Calculated properties

A Si atom (in C3H10NSi; bonded to N and 3 C) of the adsorbed product of the step SiMe3(NHSiMe3) → SiMe3* + NHSiMe3* on bare TiN(100) (coverage 0.86 per nm²) was studied in r2SCAN on r2SCAN+rVV10 geometries (remark: the program warned about the relaxation's electronic state; the product may have lower forms), where its Bader charge of Si (ground state) equals 2.87 e.
Fe at an interstitial site (Feᵢ) in 4H-SiC [P6₃mc] (4H, q = +2) was studied in r2SCAN, where its Bader charge of Si (mean over 3 atoms 2.1 Å from the defect's centre) equals 2.69 e, its Bader charge of C (mean over 3 atoms 2.1 Å from the defect's centre) equals -2.62 e, its Bader charge of C (mean over 3 atoms 2.2 Å from the defect's centre) equals -2.54 e, its Bader charge of Si (mean over 3 atoms 2.6 Å from the defect's centre) equals 2.74 e and its Bader charge of Si (mean over 3 atoms 3.6 Å from the defect's centre) equals 2.72 e.
A Si atom (in C3H9Si; bonded to 3 C, and to O of the surface) of reacted SiMe3Cl (split into C3H9Si (on O) and Cl (on Ga)) on bare β-Ga2O3(010) (coverage 0.73 per nm²) was studied in r2SCAN on r2SCAN+rVV10 geometries (remark: the surface is metastable, as it has a lower form; other products may be lower), where its Bader charge of Si (ground state) equals 2.88 e, its Bader charge of Si (with the core hole, counting its charge) equals 2.16 e and its adsorbate's gain of Bader electrons with the core hole (which overstates the charge transfer) equals 0.26.
Within r2SCAN on r2SCAN+rVV10 geometries, a surface Si atom (bonded to F and 2 Si, and to F of the adsorbate; 1.5 Å below the adsorbate-free surface's top heavy atom) beside reacted ClF3 (split into Cl (on Si) and 3 × F (on Si)) on Si(100)-(2×1), with one F on each dimer atom (coverage 0.85 per nm²) (remark: other products may be lower) is found to have a Bader charge of Si (ground state) of 1.56 e and a Bader charge of Si (with the core hole, counting its charge) of 0.93 e.